Computed values

Ag2AsS3 (space group Cm), Se substituting for S (next to 2 Ag and 2 As), 1 in 15 | PET-OMat-S (machine-learned potential) | energy of substitution: -0.04 eV
FeCo5 (space group P-62m, hexagonal), Ru-on-Fe substitution, sublattice concentration 1/6 | GGA-PBEsol | energy of substitution: 0.39 eV
CaZnIn5 (space group P4/mmm, tetragonal), Ga-on-In substitution (12-fold site), sublattice concentration 1/20 | GGA-PBEsol | energy of substitution: 0.17 eV
K3Ag2F7 (space group Ccce, orthorhombic), Au-on-Ag substitution, sublattice concentration 1/4 | HSE (remark: doubtful: it includes the strain energy of another functional's geometry) | energy of substitution: 0.07 eV
MgCdS2 (space group P-4m2), Zn substituting for Mg, 1 in 8 | GGA-PBEsol | energy of substitution: 1.26 eV
Na2CdSTe (space group P3m1, trigonal), Zn-on-Cd substitution, sublattice concentration 1/9 | r²SCAN | energy of substitution: 0.04 eV
ZrNi2Si2 (space group I4/mmm, tetragonal), vanadium-on-Si substitution, sublattice concentration 1/10 | vdW-DF-C09 (remark: doubtful: it includes the strain energy of another functional's geometry) | energy of substitution: 2.83 eV
LaNiSb (space group P63/mmc, hexagonal), Si-on-Sb substitution, sublattice concentration 1/8 | rev-vdW-DF2 (remark: doubtful: it includes the strain energy of another functional's geometry) | energy of substitution: 0.29 eV